compound & symmetry & case & method & work function [eV] \\
\hline
LuReNiAl(110) surface & F-43m & film 6.7 angstroms in thickness & DFT (PBEsol) & 3.91 \\
zirconium(IV) telluride & P-3m1 & 2D form, 1-layer-thick film & PBE+D3(BJ) & 4.84 \\